{"compound": "hydroxylated monoclinic HfO2(001), with 7.6 bridging OH per nm²", "system": "C atom (bonded to 3 F and C; C-F 1.33 to 1.37 Å, C-C 1.53 Å) of intact adsorbed hexafluoroacetylacetone (enol), coverage 0.95 per nm²", "method": "PBEsol ΔSCF on r²SCAN+rVV10 geometries", "remark": "its lab check passed, but had no case like this; at best metastable, as a reacted form is lower", "C 1s core-level binding energy (CLBE, from the surface's pre-adsorption vacuum level, aligned to one measured peak) [eV]": 297.02}